DFT results

compound  system  method  remark  E(solute at its most stable site on either fracture surface) − E(solute on a substitutional site in bulk Ru) [eV]
Mo at the (11-22)[1-100] symmetric tilt grain boundary in hcp Ru  one solute atom per 0.95 nm²  r2SCAN meta-GGA  not checked against measurements; the host has moments that may be an artifact  -0.28